Simulation summary

With r2SCAN, we obtain for an O vacancy near the interface of amorphous Al2O3 on amorphous SiO2 (5.2 Å into the amorphous Al2O3 from interface 1) (remark: one site in one model; shallow levels aren't counted; a nearby site is lower; a lower state of another sort isn't counted; includes a wider rearrangement of the stack; a lower structure may be missing) a stable charge with the Fermi level at the VBM of amorphous Al2O3 of 2 e and a stable charge with the Fermi level at the CBM of amorphous Al2O3 of -2 e.